Q: What does DFT-PBEsol give for ScGdO3 (P3m1, No. 156) (on the lattice of GdLuO3)?
A: The calculated band gap is 3.1 eV.